Simulation summary

Compound  Space group  Functional  Shear modulus G [GPa]  Elastic modulus [GPa]
CuTi15S32  Cm  r²SCAN  30  75
cadmium pyrovanadate  C2/m  r²SCAN  30  81
Na3CuI4  Pmn21  r²SCAN  3  8
YPd2Si2  I4/mmm  r²SCAN  60  157
Pb3TiO5  P21  r²SCAN  22  52
Sc6O5  C2/m  r2SCAN+rVV10  87  223
Ba4LaAu7F32  P1  r²SCAN  9  25
Np2Ir3Ge  P63/mmc  r²SCAN  81  210
AgBiF4  P4/mmm  r2SCAN+rVV10  27  74
tetragonal Sr8Fe8O23  -  r2SCAN+U  88  223
CaY3Ag4  P4/mmm  r²SCAN  27  70
HfAu  P4/nmm  r²SCAN  67  175
SrErF5  C2/c  r2SCAN+rVV10  40  105
Rh3Ge  I4/mcm  r²SCAN  79  214
Rb2SbBr5  Pnma  r2SCAN+rVV10  7  18
Y2Pd2Ge3  Cmcm  r²SCAN  63  160
CeNiGa  Pnma  r²SCAN  31  80
Ho5Ir3  P63/mcm  r²SCAN  28  77
V3Sb4  C2/m  r²SCAN  55  133
YGa  Cmcm  r²SCAN  49  121
Al5Se8  F-43m  r²SCAN  14  38
CaAs2O6  P-31m  r2SCAN+rVV10  75  190
cubic CsMnF3  Pm-3m  r2SCAN+U  34  87
LaMo2O6  P-31m  r²SCAN  36  99
Y2AsTe  R-3m  r2SCAN+rVV10  47  118
La3Pt8Ga3  C2/m  r2SCAN+rVV10  38  105
Sr4Cu2O7  C2/m  r²SCAN  35  91
Zr2Ir3Si5  Ibam  r²SCAN  80  212
HfPd  Pm-3m  LDA  24  69
Au9Sn  C2/m  r²SCAN  12  34
Li2TeCl6  P-31m  r2SCAN+D4  9  22
C6H14O4N4S  C2/c  r2SCAN+rVV10  9  23